Computed values

Crystal  Symmetry  System  Theory  Energy relative to the unstrained cell [meV/atom]  Mean in-plane stress, positive in tension [GPa]
Hf3ZrO8  P-42m  -3.6% biaxial strain in the (001) plane  DFT-PBEsol  57.62  -24.27